First-principles data

gas-phase ligand-exchange reaction AlF<sub>3</sub> + BBr<sub>3</sub> → AlBrF<sub>2</sub> + BBr<sub>2</sub>F by ωB97X-D3(BJ) -> Al–F bond distance (reacting bond, first reactant) 1.64 Å, first-reactant Mayer bond order for the Al–F bond that undergoes reaction 1.15, net charge on the Al atom in reactant 1 by Hirshfeld partitioning 0.86 e, internuclear distance of the reacting B–Br bond in the second reactant 1.89 Å, B-Br Mayer BO (reacting bond, reactant 2) 1.38, q<sub>Hirshfeld</sub>(B) in reactant 2 0.09 e